Bi11Sc12TaO48 (No. 5) by r2SCANh → calculated energy gap including spin-orbit interaction 2.65 eV, mass per unit volume 7.05 g/cm^3, decomposition energy (negative if stable) 28 meV per atom
Zn8Ga16Ge7N32Po (I-42m) by r2SCANh → calculated energy gap including spin-orbit interaction 1.52 eV, mass per unit volume 6.32 g/cm^3, decomposition energy (negative if stable) 89 meV per atom
Cu16Si8OSe16S7 (No. 6) by r2SCANh → calculated energy gap including spin-orbit interaction 1.75 eV, mass per unit volume 4.87 g/cm^3, decomposition energy (negative if stable) 54 meV per atom
Ca16Bi31SbO64 (No. 8) by HSE06 → calculated energy gap including spin-orbit interaction 2.68 eV
Y7GaTa24N48 (No. 8) by r2SCANh → calculated energy gap including spin-orbit interaction 1.41 eV, mass per unit volume 10.47 g/cm^3, decomposition energy (negative if stable) 86 meV per atom
PrTi6Sb7O24 (No. 1) by HSE06 (remark: 4f levels left out) → calculated energy gap including spin-orbit interaction 3.50 eV
CaAg8Mg15Ga8Te32 (No. 82) by HSEsol → calculated energy gap including spin-orbit interaction 1.88 eV, mass per unit volume 4.84 g/cm^3, decomposition energy (negative if stable) 26 meV per atom
Mg7HgCd8Te4Se12 (No. 1) by HSEsol → calculated energy gap including spin-orbit interaction 1.82 eV, mass per unit volume 4.96 g/cm^3, decomposition energy (negative if stable) 53 meV per atom
Mg23Zn8SnS32 (No. 111) by r2SCANh → calculated energy gap including spin-orbit interaction 2.27 eV, mass per unit volume 2.61 g/cm^3, decomposition energy (negative if stable) 56 meV per atom
Al31Ge16BS16 (No. 3) by r2SCANh → calculated energy gap including spin-orbit interaction 1.89 eV, mass per unit volume 3.05 g/cm^3, decomposition energy (negative if stable) 75 meV per atom
Sr24V15SbO64 (No. 160) by HSE06 → calculated energy gap including spin-orbit interaction 5.24 eV
ZrSi26C27 (F-43m) by r2SCANh → calculated energy gap including spin-orbit interaction 2.34 eV, mass per unit volume 3.36 g/cm^3, decomposition energy (negative if stable) 68 meV per atom
Al72SbO72N23 (No. 156) by HSE06 → calculated energy gap including spin-orbit interaction 2.97 eV
Mg8Cd4Zn3BeS16 (No. 119) by r2SCANh → calculated energy gap including spin-orbit interaction 3.61 eV, mass per unit volume 3.21 g/cm^3, decomposition energy (negative if stable) 31 meV per atom
Ba15Cu32SnO32 (I-4m2) by HSE06 → calculated energy gap including spin-orbit interaction 2.65 eV, mass per unit volume 5.92 g/cm^3, decomposition energy (negative if stable) 38 meV per atom
Ag3SbS4 (No. 31), temperature: 300, carriers: electrons, doping: 19 by r2SCAN's bands with HSE06's correction to the gap (with spin-orbit coupling) → calculated energy gap including spin-orbit interaction 1.32 eV